First-principles data

Crystal; Space group; Functional; K0 [GPa]; experiment
Ga3AlIn3P2As5; #8; HSE06; 69; -
AuAlSeS; Cm; PBEsol; 76; -
AuAgPt2W2; #74; EAM (force field); 149; -
MnTa4Si; #124; SevenNet-l3i5 (machine-learned potential); 195; -
Li2PdZnO4; P2/m; PBEsol; 118; -
ilmenite-type zinc metasilicate; #148; SevenNet-0 (machine-learned potential); 180; bulk modulus 216 GPa (ilmenite, static compression XRD)
SnGeSi4N8; Pm; GFN1-xTB (tight binding); 140; -
WSe3; Cmcm; rVV10; 34; -
Pt2YMg; #123; PBEsol; 126; -
Ca2GeTe3; #71; r2SCAN; 43; -
Al3Rh3IrCo2Ti3; #44; PBEsol; 215; -
PtRu5; #187; PET-OMAD-S (machine-learned potential); 308; -
NiY6Si2; #189; PBEsol; 68; -
magnesium telluride; #36; PBEsol; 36; -
ordered Be2Hf0.75Zr0.25; #69; PBEsol; 129; -
K3RbLi4Te4; I4mm; PBEsol; 21; -
ordered Cd0.5Hg0.5Ge0.5Si0.5P2; #82; PBEsol; 79; -
mercury(II) cyanamide; #12; PBEsol; 89; -
Co3PdNi2; P-6m2; EAM (force field); 169; -
InGaSbBi; I212121; MACE-MPA-0 (machine-learned potential); 41; -
Pb5Sn3Ru; #38; PBEsol; 53; -
ordered ScP0.25As0.25Sb0.5; #74; PET-OMat-S (machine-learned potential); 76; -
Zn3Cu2PdScHf2; #38; SevenNet-0 (machine-learned potential); 117; -
CdCu2GeSe2Te2; #42; PET-MAD-S 1.6 (machine-learned potential); 54; -